## europium ruthenium germanide EuRu₂Ge₂ [#139]
r2SCAN meta-GGA results
shear modulus: 60 GPa
Young's modulus: 152 GPa

## Tl2ZnBr4 [Fd-3m]
r2SCAN+rVV10 results
shear modulus: 6.3 GPa
Young's modulus: 17.3 GPa

## Th₂O₂NH [#115]
r2SCAN meta-GGA results
shear modulus: 90 GPa
Young's modulus: 230 GPa

## Eu-Mg-Pd compound EuMgPd₂ [#194]
DFT (PBE) results
shear modulus: 26 GPa
Young's modulus: 69 GPa

## wurtzite magnesium telluride
r2SCAN meta-GGA results
shear modulus: 13 GPa
Young's modulus: 36 GPa

## Be (beryllium) [#62]
r2SCAN meta-GGA results
shear modulus: 125 GPa
Young's modulus: 280 GPa
experiment: Be (hcp, P63/mmc): shear modulus 145 GPa (polycrystal, 298 K, hot extruded from powder, textured, torsion test), Young's modulus 310 GPa

## Zr-Cu-Hg compound Zr₂CuHg [#225]
r2SCAN meta-GGA results
shear modulus: 30 GPa
Young's modulus: 83 GPa

## lithium tantalum sulfide Li₃TaS₄ [#215]
r2SCAN meta-GGA results
shear modulus: 7 GPa
Young's modulus: 18 GPa

## Re-Pt-Pb compound Re₄Pt₅Pb [#65]
DFT (PBE) results
shear modulus: 61 GPa
Young's modulus: 168 GPa

## barium magnesium oxide Ba₄MgO₅ [#129]
r2SCAN meta-GGA results
shear modulus: 35 GPa
Young's modulus: 92 GPa

## lithium silver oxide LiAg₃O₂ [#72]
r2SCAN meta-GGA results
shear modulus: 21 GPa
Young's modulus: 59 GPa

## tetragonal dimolybdenum boride [#140]
r2SCAN meta-GGA results
shear modulus: 157.1 GPa
Young's modulus: 402 GPa

## yttrium beryllium boride YBe₂B₂ [#139]
r2SCAN meta-GGA results
shear modulus: 143.1 GPa
Young's modulus: 325 GPa

## potassium yttrium beryllium nitride KYBe₄N₄ [#140]
r2SCAN+rVV10 results
shear modulus: 59 GPa
Young's modulus: 147 GPa

## BeAl₂O₄ (beryllium aluminate) [#62]
r2SCAN meta-GGA results
shear modulus: 164 GPa
Young's modulus: 399 GPa
experiment: shear modulus 158.58 GPa (olivine, 298 K, Hill average from single-crystal constants, ultrasonic pulse), Young's modulus 451 GPa (alexandrite)

## SrV2O6 [C2/m]
r2SCAN meta-GGA results
shear modulus: 22 GPa
Young's modulus: 53 GPa

## Y-Ir-Ga compound Y₅Ir₆Ga₆ [#229], spin-unpolarized
r2SCAN meta-GGA results
shear modulus: 42 GPa
Young's modulus: 113 GPa

## NiZnSb [P4/nmm], no spin
r2SCAN meta-GGA results
shear modulus: 49 GPa
Young's modulus: 128 GPa

## Co-Ga compound CoGa₃ [#136]
r2SCAN meta-GGA results
shear modulus: 70.3 GPa
Young's modulus: 175 GPa

## Sc-Mg-Au compound ScMg₄Au₃ [#55]
r2SCAN meta-GGA results
shear modulus: 29 GPa
Young's modulus: 77 GPa

## YScSeS [R3m]
DFT (PBE) results
shear modulus: 41 GPa
Young's modulus: 106 GPa

## Ti₂B₂C [#194]
DFT (PBE) results
shear modulus: 223.6 GPa
Young's modulus: 515 GPa

## cubic Laves phase yttrium dialuminide
DFT (PBE) results
shear modulus: 61 GPa
Young's modulus: 146 GPa

## Zr₅Sb₃P [#193]
r2SCAN meta-GGA results
shear modulus: 60 GPa
Young's modulus: 154 GPa